Ge4Te3Se (R3m) by SCAN (remark: doubtful: it includes the strain energy of another functional's geometry) => ΔH$_{mix}$ relative to GeTe (R3m) and GeSe (R3m) 8.602 meV per atom